DFT results

Crystal  Symmetry  Functional  Mixing enthalpy with respect to Cm GaAl$_3$As$_2$Sb$_2$ and Cm GaAl$_3$As$_2$Bi$_2$ [meV atom⁻¹]
GaAl$_3$As$_2$BiSb  Cm, No. 8  PBEsol+D3(BJ)  2.280